Crystal, Theory, Remark, Result
gas-phase ligand exchange Ru(CH3)Cp(CO)2 + Si2H6 → RuHCp(CO)2 + CH3SiH2SiH3, PW6B95-D3(BJ)//ωB97X-D3(BJ), "not checked against measurements; part of the path wasn't followed, so the barrier may be higher", "activation enthalpy at 298 K (from separated reactants, singlet path) 168.1 kJ/mol"
the gas-phase reaction AlH2Et → AlH + C2H6, PBE0-D3(BJ), not checked against measurements, activation enthalpy at 298 K (one step) 226.6 kJ/mol; activation entropy at 298 K and 1 bar (one step) -17 J/(mol K)